Simulation summary

clean TiN(100), one impact of a neutral 25 eV Ar atom, incidence along the surface normal, lateral distance 0.63 Å to an N at the top and 1.49 Å to a Ti 0.2 Å below the top, slab temperature 0 K
functional: r2SCAN molecular dynamics
remark: not checked against measurements; one trajectory, not a mean
substrate broken-bond count (final state): 0.00

(100)-oriented silicon with 13.5 × 10¹⁴ fluorine atoms/cm² added to its bare p(2×2) asymmetric-dimer surface, one impact of a neutral 50 eV Ar atom, incident at 30° from the normal, on a line that passes 1.53 Å from F 1.0 Å above the top and 1.74 Å from F 0.9 Å above the top, slab at 0 K
functional: r2SCAN molecular dynamics
remark: not checked against measurements; a longer run might end differently; one trajectory, not a mean
number of the slab's bonds left broken between the atoms that remain, after relaxing: 7
number of new slab bonds among the atoms that stay, after relaxing: 7